First-principles data

## intermetallic FeCoNi3Pt3 (space group C2/m)
DFT (r2SCAN) results
atomic volume: 12.9 Å^3/atom

## intermetallic Sc2HfGa, (110) surface slab, film thickness ~9 Å, plane indexed on the ordered lattice, In replacing the outermost Ga atoms
vdW-DF3-opt2 results
calculated electronic band gap: 0.00 eV

## MgAg2SnTe3Se (space group Cm)
DFT (PBEsol) results
atomic volume: 31.1 Å^3/atom

## intermetallic MnFeAl (space group I4mm)
DFT (PBEsol) results
atomic volume: 11.1 Å^3/atom

## intermetallic Nb8Mn (space group I4/mmm)
DFT (r2SCAN) results
lattice parameter along the a axis: 9.765 Å
cell length c: 3.239 Å

## ordered Hg0.6Zn0.4Se0.4Te0.6 (space group Cm), (010) surface, 8.7-Å-thick slab
DFT (PBEsol) results
surface energy γ: 0.19 J/m²

## La8SbP3Te4 (space group R-3m), neutral missing Te atom (v_Te) (site 2 of 2), calculated in a cell of 32 atoms
DFT-LDA results
DOS near E_F (about ±0.4 eV): 0.495 states/eV per atom

## manganese titanium selenide (Mn2TiSe4) (space group Cm), (010) surface, 5.2-Å-thick slab
DFT (r2SCAN) results
surface energy γ: 0.52 J/m²

## BaPt2GeBi (space group P21/m)
PET-OMat-S (machine-learned potential) results
atomic volume: 24.1 Å^3/atom

## ordered Mg0.25Zn0.75CN2 (space group R-3m)
DFT (PBEsol) results
calculated electronic band gap: 1.92 eV

## intermetallic Ti2MoAl3, (100) surface slab, around 8 Å in thickness, indices relative to the ordered structure's axes
vdW-DF-cx results
E_vac − E_F: 4.29 eV

## α-diniobium carbide (space group Pnma), (010) surface, 4.6-Å-thick slab
r2SCAN+SOC results
DOS near E_F (about ±0.2 eV): 0.506 states/eV per atom